DFT results

- CaZn3(CO3)4 (R32): r²SCAN shifted to the HSE06 gap photon energy hν at the 1 per micron onset of direct absorption 6.78 eV, calculated absorption onset relative to the band gap 0.77 eV, photon energy hν at the 10 per micron onset of direct absorption 7.28 eV, α_dir(589 nm) 0.00 per μm, ideal solar cell efficiency for a 0.5 μm thick absorber with direct absorption only 0.0 %
- Mg4Ag (I4/m, tetragonal): DFT (r2SCAN) interband contribution to ε2 at 0.5 eV 51, interband contribution to ε2 at 0.75 eV 33, interband contribution to ε2 at 1 eV 64, interband contribution to ε2 at 1.25 eV 64, interband contribution to ε2 at 1.5 eV 47, interband contribution to ε2 at 2 eV 16
- KMnAs2O7 (P-1): r²SCAN+U calculated bandgap 1.6 eV
- BaY2O2 (I4/mmm): r²SCAN+rVV10 average Bader charge of Ba 0.70 e, average Bader charge of Y 1.16 e, average Bader charge of O -1.51 e
- Pd6Ag3Ge (P21/m): DFT (r2SCAN) plasma frequency 4.07 eV, Fermi velocity vF (rms) 5.16 ×10⁵ m/s, product of resistivity and mean free path 16.9 ×10⁻¹⁶ Ω m², minimum plasma energy ħω_p 3.92 eV, largest principal plasma frequency 4.16 eV, figure of merit ρλ along the optimal transport axis 16.3 ×10⁻¹⁶ Ω m²
- Sc6MgIn5 (Immm, orthorhombic): DFT (r2SCAN) plasma frequency 2.75 eV, Fermi velocity vF (rms) 3.37 ×10⁵ m/s, product of resistivity and mean free path 24.4 ×10⁻¹⁶ Ω m², minimum plasma energy ħω_p 2.71 eV, largest principal plasma frequency 2.78 eV, figure of merit ρλ along the optimal transport axis 23.2 ×10⁻¹⁶ Ω m²
- SrMgIn6 (Amm2): DFT (r2SCAN) interband contribution to ε2 at 0.5 eV 135, interband contribution to ε2 at 0.75 eV 82, interband contribution to ε2 at 1 eV 66, interband contribution to ε2 at 1.25 eV 47, interband contribution to ε2 at 1.5 eV 35, interband contribution to ε2 at 2 eV 20
- C8H16CuIN4S2 (C2/c, monoclinic): r²SCAN+rVV10 shifted to the HSE06 gap refractive index n at 10° from [100] (λ = 589 nm) 1.68, refractive index for 589 nm light polarised parallel to the b-axis 1.87, n at 589 nm along the indicatrix axis 29° from the crystallographic c axis 1.96